DFT results

With PBE, we obtain for alpha-magnesium dihydride (#136) (uniaxial strain ε = -1% along [110]) a calculated E_g^dir of 4.564 eV.